Computed values

| crystal | system | theory | remark | result |
|---|---|---|---|---|
| the reaction Al(N(CH3)2)2* + Ti(CH3)Cl3* → Al(N(CH3)2)2Cl* + Ti(CH3)Cl2* on Al-terminated γ-TiAl(110) | - | optB88-vdW//rev-vdW-DF2 | this method puts whole depositions too far uphill | reaction energy (each species adsorbed separately) 0.12 eV |
| surface reaction CH3N(CH3)CH2CHN(CH3)CH3_ads → CH3N(CH3)CH2CHN(CH2)CH3_ads + H_ads on CoAl(110), Al/Co termination | - | rev-vdW-DF2 | not checked against measurements | reaction energy (each species adsorbed separately) -0.50 eV |
| clean Si(001)-(2×1) surface, εxx = εyy = +3.0% | reaction 2 As (top layer) → As2(g) + a dimer vacancy (desorption of a group V dimer) at the two atoms of one dimer (bare As and bare As), 2.51 nm² slab cell | RPBE//r2SCAN+rVV10 | not checked against measurements | reaction energy (to the separated products) 4.18 eV |
| otherwise clean Si(001)-2×1, with one Sb atom in the nearest like top site that isn't bonded to the site | reaction H* + H* → H2(g) (recombinative desorption) at neighbouring atoms of two dimers in one row (Si-H and Si-H), 2.36 nm² cell | HSE06-D3(BJ)//r2SCAN+rVV10 | not checked against measurements; a bare dimer is flat rather than buckled in some state | reaction energy (to the separated products) 1.94 eV; reaction energy (to the adsorbed products, before desorption) 2.12 eV |
| MgSiO3 with an amorphous structure | reaction Mg-O + H2O → Mg-OH + H-O of one molecule with one Mg-O bond, minimum encountered when sampling such bonds | PBE0-D3(BJ) on r2SCAN+rVV10 geometries | the same calculation in r2SCAN+rVV10 missed its lab check on reaction energies; a learned potential made the glass; the search is unsure in glasses with a metal; the attacked bond doesn't fully break | reaction energy (from the free gas and the empty glass, negative if favourable) -1.13 eV |
| bare Cu(111) slab | reaction phenol → C6H5O* + H* (by C-H scission), lateral cell area: 0.88 nm² | r2SCAN+rVV10 | not checked against measurements | reaction energy (from the separated reactants to the adsorbed products) -0.26 eV |
| elementary step N2H4* + * → NH2NH* + H* on Ru(0001) | - | RPBE//rev-vdW-DF2 | not checked against measurements | reaction energy (each species adsorbed separately) -0.61 eV |
| amorphous SiO2 | reaction Si-O + NH3 → Si-NH2 + H-O of one molecule with one Si-O bond, at one 1.63 Å bond picked as typical, with the attacked Si bonded to 4 O, and the leaving O to 2 Si at an angle of 126° to the bond | r2SCAN+rVV10 | this method missed its lab check on reaction energies; a learned potential made the glass | reaction energy (from the free gas and the empty glass, negative if favourable) 1.04 eV |
| bare W(110) slab | reaction Zr(NMe2)4 → C8H23N4Zr* + H* (by C-H scission; Zr(NMe2)4 = tetrakis(dimethylamido)zirconium) at a full inhibitor layer of (dimethylamino)trimethylsilane (bound by SiMe3(NMe2) → SiC5H14N* + ½ H2; 2.0 per nm²), lateral cell area: 1.48 nm² | r2SCAN+rVV10 | not checked against measurements; a product has no bond to the surface, and might desorb; the inhibitors move aside, over an unknown barrier | reaction energy (from the separated reactants to the adsorbed products) 0.13 eV |
| SiOCN (amorphous, 11 at% H, model formula Si40O40N18C10H14) | reaction Si-C + H2 → Si-H + H-C of one molecule with one Si-C bond, at one 1.93 Å bond picked as typical, with the attacked Si bonded to 1 O, 1 N and 2 C, and the leaving C to 4 Si at angles of 102°, 107° and 113° to the bond | rev-vdW-DF2 on r2SCAN+rVV10 geometries | the same calculation in r2SCAN+rVV10 missed its lab check on reaction energies; the glass is a bond-switching model | reaction energy (from the free gas and the empty glass, negative if favourable) 1.25 eV |
| surface reaction AlH(hfac)(ads) → AlH(ads) + hfac(ads) on Rh(111) | hfac: hexafluoroacetylacetonate | r2SCAN+rVV10//rev-vdW-DF2 | this method puts whole depositions too far uphill; the slab's lower magnetic state isn't used | reaction energy (each species adsorbed separately) 1.50 eV |
| a-HfO2 slab with 6.7 surface OH per nm² | reaction MoO2Cl2 → MoO2Cl* + Cl* at a full inhibitor layer of butanethiol (bound by BuSH + OH* → C4H9S* + H2O; 3.3 per nm²), lateral cell area: 1.19 nm² | optB88-vdW//r2SCAN+rVV10 | not checked against measurements; one patch of a glass that a learned potential made | reaction energy (from the separated reactants to the adsorbed products) -0.69 eV |
| bare Mo(110) slab | reaction MoO2Cl2 → MoO2Cl* + Cl* at a full inhibitor layer of trimethoxy(phenyl)silane (bound by SiPh(OMe)3 → SiC9H13O3* + ½ H2; 1.3 per nm²), less one molecule per cell,, lateral cell area: 1.54 nm² | r2SCAN+rVV10 | not checked against measurements | reaction energy (from the separated reactants to the adsorbed products) -5.51 eV |
| Al(CH3CH(CH2)CH3)2F* → Al(CH3CH(CH2)CH3)2* + F* on the Al-terminated Al3Ti(110) surface | - | optB88-vdW//rev-vdW-DF2 | this method puts whole depositions too far uphill | reaction energy (each species adsorbed separately) 0.34 eV |
| surface reaction C2H5_ads → CH3CH_ads + H_ads on CoSi2(110), Co/Si termination | - | optB88-vdW//rev-vdW-DF2 | not checked against measurements | reaction energy (each species adsorbed separately) 0.01 eV |
| a-TiO2 slab with 4.1 surface OH per nm² | reaction O-H* + Ru(EtCp)2 → O-Ru(EtCp)* + EtCpH (Ru(EtCp)2 = bis(ethylcyclopentadienyl)ruthenium) at a full inhibitor layer of acetic acid (bound by AcOH + OH* → C2H3O2* + H2O; 4.1 per nm²), less one molecule per cell,, lateral cell area: 1.46 nm² | r2SCAN+rVV10 | not checked against measurements; one patch of a glass that a learned potential made; the separated products may be too high | reaction energy (from the separated reactants to the separated products) 1.67 eV |